Within the relaxation of a second structure type (r²SCAN), BiPtY (F-43m) is found to have an uncorrected DFT energy gap in the ZrBeSi structure type of 0.00 eV.
PdMgTe (F-43m) was studied in the relaxation of a second structure type (r²SCAN), where its uncorrected DFT energy gap in the ZrBeSi structure type equals 0.00 eV.